Relaxed structures from a DFT study of CHCHCC adsorbed on Al/Ru-terminated RuAl(110)

They can include metastable forms and reference structures, such as a clean host or a free molecule. Learned potentials proposed many of the starting structures, and made any amorphous part.

A slab (Al32C4H2Ru32), relaxed in rev-vdW-DF2 with the first 32 atoms held:
70
Lattice="10.3674 0 0 -3.4558 9.7744 0 0 0 22.5" pbc="T T F"
Ru 0.864 1.222 6
Al 3.456 1.222 6
Ru 6.048 1.222 6
Al 8.639 1.222 6
Al 0 3.665 6
Ru 2.592 3.665 6
Al 5.184 3.665 6
Ru 7.776 3.665 6
Ru -0.864 6.109 6
Al 1.728 6.109 6
Ru 4.32 6.109 6
Al 6.912 6.109 6
Al -1.728 8.553 6
Ru 0.864 8.553 6
Al 3.456 8.553 6
Ru 6.048 8.553 6
Al 0 0 8.116
Ru 2.592 0 8.116
Al 5.184 0 8.116
Ru 7.776 0 8.116
Ru -0.864 2.444 8.116
Al 1.728 2.444 8.116
Ru 4.32 2.444 8.116
Al 6.912 2.444 8.116
Al -1.728 4.887 8.116
Ru 0.864 4.887 8.116
Al 3.456 4.887 8.116
Ru 6.048 4.887 8.116
Ru -2.592 7.331 8.116
Al 0 7.331 8.116
Ru 2.592 7.331 8.116
Al 5.184 7.331 8.116
Ru 0.883 1.217 10.213
Al 3.463 1.23 10.243
Ru 6.068 1.239 10.183
Al 8.665 1.236 10.207
Al 0.003 3.678 10.23
Ru 2.591 3.668 10.238
Al 5.176 3.66 10.211
Ru 7.772 3.662 10.205
Ru -0.88 6.098 10.189
Ru 4.307 6.111 10.217
Al 6.891 6.089 10.21
Al -1.746 8.543 10.191
Ru 0.862 8.545 10.242
Al 3.477 8.543 10.194
Ru 6.051 8.548 10.199
Al 1.73 6.106 10.259
Al 1.998 9.752 12.193
Al 0.07 0.05 12.34
Ru -0.864 2.475 12.307
Al 1.679 2.512 12.302
Al 3.483 4.83 12.312
Ru 6.024 4.83 12.302
Al 8.6 4.893 12.344
Al -0.189 7.313 12.277
Ru 7.67 7.33 12.28
Ru 4.463 9.747 12.278
Al 6.926 2.416 12.351
Ru 0.827 5.018 12.432
Ru 2.626 7.308 12.432
Al 5.149 7.266 12.356
Ru -0.854 9.729 12.362
Ru 4.311 2.322 12.471
C 4.072 0.716 13.62
C 1.223 6.632 13.843
C 0.582 9.139 13.781
C 1.361 8.013 14.263
H 1.496 5.904 14.628
H 1.932 8.203 15.182

A slab (Al32C4H2Ru32), relaxed in rev-vdW-DF2 with the first 32 atoms held:
70
Lattice="10.3674 0 0 -3.4558 9.7744 0 0 0 22.5" pbc="T T F"
Ru 0.864 1.222 6
Al 3.456 1.222 6
Ru 6.048 1.222 6
Al 8.639 1.222 6
Al 0 3.665 6
Ru 2.592 3.665 6
Al 5.184 3.665 6
Ru 7.776 3.665 6
Ru -0.864 6.109 6
Al 1.728 6.109 6
Ru 4.32 6.109 6
Al 6.912 6.109 6
Al -1.728 8.553 6
Ru 0.864 8.553 6
Al 3.456 8.553 6
Ru 6.048 8.553 6
Al 0 0 8.116
Ru 2.592 0 8.116
Al 5.184 0 8.116
Ru 7.776 0 8.116
Ru -0.864 2.444 8.116
Al 1.728 2.444 8.116
Ru 4.32 2.444 8.116
Al 6.912 2.444 8.116
Al -1.728 4.887 8.116
Ru 0.864 4.887 8.116
Al 3.456 4.887 8.116
Ru 6.048 4.887 8.116
Ru -2.592 7.331 8.116
Al 0 7.331 8.116
Ru 2.592 7.331 8.116
Al 5.184 7.331 8.116
Ru 0.864 1.222 10.215
Al 8.634 1.22 10.214
Al 0.001 3.676 10.198
Ru 2.601 3.657 10.216
Al 5.178 3.674 10.22
Ru 7.781 3.68 10.192
Ru -0.864 6.111 10.206
Al 1.728 6.101 10.212
Ru 4.318 6.113 10.209
Al 6.913 6.121 10.225
Al -1.744 8.547 10.173
Ru 0.847 8.539 10.194
Al 3.466 8.56 10.223
Ru 6.044 8.564 10.228
Al 3.448 1.212 10.258
Ru 6.032 1.232 10.257
Al 10.336 0.06 12.341
Ru -0.876 2.509 12.282
Al 1.673 2.481 12.279
Al 6.927 2.508 12.315
Ru 0.829 4.897 12.303
Al 3.442 4.877 12.338
Ru 6.041 4.9 12.3
Al 8.6 4.948 12.34
Ru 2.606 7.285 12.292
Al 5.218 7.327 12.344
Ru -2.535 7.42 12.305
Al 1.676 9.655 12.252
Ru 7.763 0.011 12.414
Al 0.027 7.331 12.352
Ru -0.9 9.759 12.431
Ru 4.268 2.447 12.454
C 6.54 0.716 13.688
C 5.365 1.303 13.914
C 2.93 1.378 13.931
C 4.177 1.738 14.548
H 2.074 1.771 14.518
H 4.216 2.365 15.446

A slab (Al32C4H2Ru32), relaxed in rev-vdW-DF2 with the first 32 atoms held:
70
Lattice="10.3674 0 0 -3.4558 9.7744 0 0 0 22.5" pbc="T T F"
Ru 0.864 1.222 6
Al 3.456 1.222 6
Ru 6.048 1.222 6
Al 8.639 1.222 6
Al 0 3.665 6
Ru 2.592 3.665 6
Al 5.184 3.665 6
Ru 7.776 3.665 6
Ru -0.864 6.109 6
Al 1.728 6.109 6
Ru 4.32 6.109 6
Al 6.912 6.109 6
Al -1.728 8.553 6
Ru 0.864 8.553 6
Al 3.456 8.553 6
Ru 6.048 8.553 6
Al 0 0 8.116
Ru 2.592 0 8.116
Al 5.184 0 8.116
Ru 7.776 0 8.116
Ru -0.864 2.444 8.116
Al 1.728 2.444 8.116
Ru 4.32 2.444 8.116
Al 6.912 2.444 8.116
Al -1.728 4.887 8.116
Ru 0.864 4.887 8.116
Al 3.456 4.887 8.116
Ru 6.048 4.887 8.116
Ru -2.592 7.331 8.116
Al 0 7.331 8.116
Ru 2.592 7.331 8.116
Al 5.184 7.331 8.116
Ru 0.87 1.225 10.218
Al 3.467 1.221 10.216
Ru 6.054 1.224 10.22
Al 8.635 1.232 10.242
Al 0.003 3.668 10.226
Ru 2.6 3.666 10.209
Al 5.19 3.681 10.22
Ru 7.791 3.654 10.221
Ru -0.861 6.11 10.22
Al 1.744 6.11 10.223
Ru 4.331 6.118 10.21
Al 6.926 6.093 10.205
Ru 6.024 8.519 10.166
Ru 0.859 8.558 10.212
Al 3.439 8.552 10.178
Al -1.703 8.534 10.255
Al 6.915 9.615 12.091
Al 5.125 0.052 12.341
Ru 4.291 2.483 12.3
Al 6.859 2.495 12.307
Al -1.69 4.861 12.344
Ru 0.902 4.881 12.303
Ru 6.1 4.941 12.313
Al 0.082 7.3 12.294
Ru 2.641 7.421 12.294
Ru 7.736 0.007 12.397
Ru -0.842 2.424 12.43
Al 1.727 2.425 12.35
Al 3.479 4.938 12.357
Al 5.215 7.334 12.358
Ru -2.56 7.339 12.476
Ru -0.87 9.741 12.45
C 9.145 0.68 13.569
C 0.031 1.006 13.902
C -1.943 8.693 13.959
C 1.27 0.316 14.282
H -1.362 8.143 14.718
H 1.849 0.77 15.095

A slab (Al32C4H2Ru32), relaxed in rev-vdW-DF2 with the first 32 atoms held:
70
Lattice="10.3674 0 0 -3.4558 9.7744 0 0 0 22.5" pbc="T T F"
Ru 0.864 1.222 6
Al 3.456 1.222 6
Ru 6.048 1.222 6
Al 8.639 1.222 6
Al 0 3.665 6
Ru 2.592 3.665 6
Al 5.184 3.665 6
Ru 7.776 3.665 6
Ru -0.864 6.109 6
Al 1.728 6.109 6
Ru 4.32 6.109 6
Al 6.912 6.109 6
Al -1.728 8.553 6
Ru 0.864 8.553 6
Al 3.456 8.553 6
Ru 6.048 8.553 6
Al 0 0 8.116
Ru 2.592 0 8.116
Al 5.184 0 8.116
Ru 7.776 0 8.116
Ru -0.864 2.444 8.116
Al 1.728 2.444 8.116
Ru 4.32 2.444 8.116
Al 6.912 2.444 8.116
Al -1.728 4.887 8.116
Ru 0.864 4.887 8.116
Al 3.456 4.887 8.116
Ru 6.048 4.887 8.116
Ru -2.592 7.331 8.116
Al 0 7.331 8.116
Ru 2.592 7.331 8.116
Al 5.184 7.331 8.116
Ru 0.862 1.218 10.209
Al 3.451 1.226 10.209
Ru 6.054 1.228 10.221
Al 8.645 1.223 10.172
Al 0 3.659 10.22
Ru 2.596 3.662 10.22
Al 5.192 3.671 10.24
Ru 7.782 3.661 10.212
Ru -0.875 6.115 10.206
Al 1.704 6.096 10.197
Al 6.905 6.093 10.189
Al -1.719 8.565 10.2
Ru 0.873 8.551 10.212
Al 3.461 8.574 10.23
Ru 6.053 8.559 10.207
Ru 4.298 6.118 10.262
Al 5.161 0.033 12.305
Ru 4.276 2.422 12.303
Ru 9.442 2.356 12.296
Al 6.864 2.454 12.324
Al 8.653 4.81 12.343
Ru 0.845 4.875 12.295
Ru -2.506 7.267 12.262
Al 0.047 7.338 12.335
Ru 2.59 7.329 12.345
Al 5.343 7.331 12.278
Al -3.415 9.724 12.341
Ru -0.861 9.766 12.303
Ru 7.783 0.018 12.427
Al 1.672 2.439 12.355
Al 3.417 4.872 12.386
Ru 6.036 4.9 12.408
C 3.978 8.335 13.668
C 4.866 4.864 14.135
C 3.816 7.073 14.05
H 5.062 3.997 14.781
C 4.208 5.907 14.774
H 3.955 5.846 15.841
